{"compound": "HfNb5Pd2", "space_group": "Immm", "system": "+2% biaxial strain in the (100) plane", "method": "DFT-PBEsol", "volume [Å³ per atom]": 17.2}
{"compound": "Nb₂S", "space_group": "P4/nmm", "system": "+3% uniaxial strain along [110]", "method": "GFN1-xTB (tight binding)", "remark": "doubtful: it relaxed to a cell whose proportions differ from the given one's by over 8%", "volume [Å³ per atom]": 17.2}